When off-center N on Si's site in ZrSi2 [Cmcm] (the 4c Si site whose nearest neighbor is Si at 2.39 Å) is calculated with RPBE + defect scattering theory (remark: not checked against measurements), the residual resistivity in the dilute limit (averaged over directions) is 28.8 μΩ cm per at.%.